First-principles data

Task: estimate the HSE06+D3 result for monoclinic TlIn7P8S32 (space group P2).
Answer: calculated band gap 2.9 eV